Calculated properties

With r²SCAN+rVV10, we obtain for Rb5Li4CuMg2Zn3TeS9 [P1] a formation energy of -1.31 eV per atom.
Calculations on Hf3As3Te [I-43m, cubic] with DFT (r2SCAN) yield a shear modulus of 57 GPa and a Young's modulus of 139 GPa.
Calculations on ordered Na0.5Li0.5Cu2Sn [P-3m1, trigonal] with r²SCAN+rVV10 yield a formation energy of -0.06 eV per atom.
Calculations on Fe2O3 [C2/m] with r²SCAN+U+rVV10 yield a formation energy of -1.66 eV per atom. In the lab, Fe2O3 (R-3c) shows a formation enthalpy of -824.25 kJ/mol (298.15 K).
With DFT (r2SCAN), we obtain for La2PS [R-3m, rhombohedral] a volume of 26.7 Å³ per atom.
With DFT (r2SCAN), we obtain for the (102) surface of Ca3AlGe2 [Pnma, orthorhombic] a work function of 2.92 eV.
Calculations on Mo2GeB2 [I-4m2] with DFT (r2SCAN) yield a magnetic moment of 0.00 μB per atom.
With DFT (r2SCAN), we obtain for Fe7Ni2 [P-3m1, trigonal] a formation energy of -0.04 eV per atom.
Calculations on the (111) surface of lanthanum sesquicarbide [I-43d, cubic] with DFT (r2SCAN) (remark: perhaps lowered by a distortion) yield a surface energy of 1.03 J/m².
Calculations on an isolated Cu impurity in Hf2NbWC4 [Pmmn, orthorhombic] with DFT (r2SCAN) yield a heat of solution of Cu of 2.54 eV, a heat of solution of Cu at saturation of 2.54 eV, a change of volume by one atom of Cu of 9.5 Å³ and an excess of the heat at saturation over that from the element of 0.00 eV.
Calculations on Cu3Ge2Nb2O12 [Pn-3, cubic] with r²SCAN+U yield a density of 5.99 g/cm³ and an energy above competing phases of 30 meV/atom.
Calculations on GaCr(BO3)2 [R-3, rhombohedral] with DFT (r2SCAN) yield a formation energy of -2.43 eV per atom.
Calculations on LaBi12Sc11O36 [P1, triclinic] with DFT (r2SCAN) yield a formation energy of -2.53 eV per atom.
With hybrid DFT (HSE06), we obtain for La2MnHfW6O24 [P1, triclinic] a calculated least direct gap of 4.53 eV.
With r²SCAN+rVV10, we obtain for barium pernitride [I4/mmm, tetragonal] a formation energy of -0.75 eV per atom. Measurements on BaN2 (C2/c) find a formation enthalpy of -41 kcal/mol (298 K).
With DFT (r2SCAN), we obtain for the (010) surface of Be8B2Cl5F17 [Pm, monoclinic] a surface energy of 0.01 J/m².
Calculations on the (332) surface of dizirconium silicide [I4/mcm, tetragonal] with DFT (r2SCAN) yield a surface energy of 2.14 J/m².
Calculations on Nb5Si3P [P63/mcm, hexagonal] (face: (0 0 1)) with a learned potential, on slabs that it relaxed and DFT didn't yield a mean surface energy of the equilibrium shape, from slabs that a learned potential relaxed and DFT didn't of 2.19 J/m², a share of the equilibrium shape on its main form of face, from slabs that a learned potential relaxed and DFT didn't of 35 %, a flatness of the equilibrium shape, from slabs that a learned potential relaxed and DFT didn't of 1.19, an elongation of the equilibrium shape, from slabs that a learned potential relaxed and DFT didn't of 1, a sphericity of the equilibrium shape, from slabs that a learned potential relaxed and DFT didn't of 0.97 and a share of the equilibrium shape on {001}, from slabs that a learned potential relaxed and DFT didn't of 0.00 %.
With DFT (PBEsol), we obtain for the (111) surface of HfZn [Pm-3m] a surface energy of 2.13 J/m².
Calculations on KRuO3 [Pm-3m, cubic] with DFT (r2SCAN) yield a magnetic moment of 0.00 μB per atom.
With DFT (r2SCAN), we obtain for BaHfN2 [Pna21, orthorhombic] a density of 7.22 g/cm³, an energy above competing phases of 38 meV/atom and a cohesive energy of 6.03 eV/atom.
Calculations on Pd3AuN [Pm-3m, cubic] with DFT (r2SCAN) yield a density of 12.50 g/cm³, an energy above competing phases of 184 meV/atom, a cohesive energy of 3.97 eV/atom and a states at Fermi level of 0.68 per eV per atom.
Calculations on the (01-12) surface of TiTa6Fe6 [R-3m, rhombohedral] with DFT (r2SCAN) yield a work function of 3.96 eV.
Calculations on Ag2Mg29GeO32 [Cmmm, orthorhombic] with DFT (r2SCAN) yield a bulk modulus of 162 GPa.